Computed values

With PBEsol on rescaled r²SCAN geometries, we obtain for the Mn-N pair (Mn on Cu's site and interstitial N) in Cu in Fm-3m (108-site supercell) (remark: not checked against measurements; only an order of magnitude, with no vibrational entropy) a base-10 logarithm of the mass-action constant for pair formation at 100 °C (dilute solution, concentrations per host atom) of 11.6 and a base-10 logarithm of the mass-action constant for pair formation at 400 °C (dilute solution, concentrations per host atom) of 6.8.